## Ga₂Al₂N₃As (space group P3m1), +1% biaxial strain parallel to (0001)
PET-MAD-S 1.6 (machine-learned potential) results
softest optical mode frequency at q = 0 (negative if unstable): 81.22 cm^-1

## CoRh (space group Amm2)
HSE06 results
remark: doubtful: the run may have ended in a false, metastable or unconverged electronic or spin state
softest optical mode frequency at q = 0 (negative if unstable): -410.3 cm^-1